Task: estimate the LDA result for Ba1 O8 P2 Zn2 (space group P321).
Answer: total magnetic moment per atom 0.00 μ_B/atom

Q: What does HSE06 give for Sr3Ge2O4Se3 (space group R3m)?
A: The theoretical band gap Eg is 3.43 eV.
Measurements on it find a band gap of 2.96 eV (trigonal).

Task: estimate the r²SCAN+rVV10 result for LiHoF4 (space group P4/nbm).
Answer: V/N 11.3 Å³/atom

Task: estimate the r²SCAN+rVV10 result for SrBe2N2 (space group P-3m1).
Answer: calculated density 4.38 g/cm^3 and cohesive energy 4.86 eV/atom

Q: What does r²SCAN give for CsTlHfF6 (space group P-3)?
A: The calculated density is 6.27 g/cm^3, the decomposition energy (negative if stable) is 13 meV/atom and the cohesive energy is 5.03 eV/atom.

Task: estimate the r²SCAN result for La1 Na1 Se2 (space group I41/amd).
Answer: calculated density 4.65 g/cm^3, decomposition energy (negative if stable) 6 meV/atom and cohesive energy 4.53 eV/atom

Q: What does r²SCAN give for TbO(OH) (space group P-421m)?
A: The formation energy per atom is -2.88 eV/atom.

Task: estimate the HSE06+D3 result for Ag1 Au5 I6 (space group C2/m).
Answer: theoretical direct gap Eg^dir 2.59 eV, calculated density 8.21 g/cm^3 and decomposition energy (negative if stable) 40 meV/atom

Task: estimate the r²SCAN+U result for Mn1 O4 Sn1 (space group Cmmm).
Answer: maximum atomic magnetic moment μ_max 2.65 μ_B, net magnetization 0.00 T and E(lowest non-FM order) − E(FM) -3.6 meV per magnetic atom

Q: What does r²SCAN+rVV10 give for Ba2 In1 N1 O2 (space group Cmc21)?
A: The theoretical band gap Eg is 1.73 eV.

Q: What does HSE06 give for Cr1 F6 K1 Pd1 (space group F-43m)?
A: The total magnetic moment per atom is 0.56 μ_B/atom.

Task: estimate the r²SCAN result for H6 Mg1 Na2 Pd1 (space group Fm-3m).
Answer: V/N 10.4 Å³/atom